First-principles data

Compound	Space group	System	Theory	Remark	Result
SiH3Cl adsorbed on bare Mo(110)	-	coverage 0.89 per nm², intact	r²SCAN+rVV10	at best metastable, as a reacted form is lower in r2SCAN+rVV10	slab deformation energy 0.17 eV; energy cost of distorting the adsorbate from its free geometry to its adsorbed geometry 2.67 eV; adsorbate-slab interaction energy, excluding deformation energies -5.68 eV; ΔE_c,nl on adsorption (nonlocal dispersion term) -0.33 eV; change in vibrational zero-point energy (ZPE) due to adsorption -0.06 eV; highest harmonic wavenumber of the adsorbate 1608 cm-1
monoclinic HfO₂	P2₁/c, #14	S_O–V_O complex, charge +2, on the O site with 3 Hf at 2.04 to 2.14 Å, atom: O with 4 Hf at 2.12 to 2.33 Å, 2.3 Å from the defect	r2SCAN	-	O Bader charge q (ground state) -1.37 e; defect-induced change in the Bader charge on oxygen -0.02 e
bare Si(100) in the p(2×2) buckled-dimer reconstruction	-	C atom (bonded to 3 H and Al; one of 2 alike) of intact adsorbed AlMe2(OiPr), coverage 0.85 per nm²	r²SCAN ΔSCF on r²SCAN+rVV10 geometries	not checked against measurements; at best metastable, as a reacted form is lower	C 1s core-level shift with respect to C bound to 3 H and Al in gaseous dimethylaluminum isopropoxide -1.27 eV; initial-state part of the C 1s shift (relative to C bonded to 3 H and Al in gaseous AlMe2(OiPr)) 0.30 eV; final-state (screening) part of the C 1s shift (relative to C bonded to 3 H and Al in gaseous AlMe2(OiPr)) -1.57 eV
amorphous InGaZnO₄ generated with a cooling rate of 3 K/ps	-	O atom (bonded to 3 In and 1 Ga; 3.52 Å from the defect) at interstitial H (charge -1; as H on metal; nearest metals Ga at 1.6 Å, Zn at 2.0 Å, Zn at 2.4 Å, Ga at 3.1 Å and Zn at 3.1 Å)	HSE06 on r²SCAN geometries	such values missed their lab check; a learned potential made the glass; usually not the lowest form at this charge	oxygen-17 quadrupolar coupling C_Q 3.23 MHz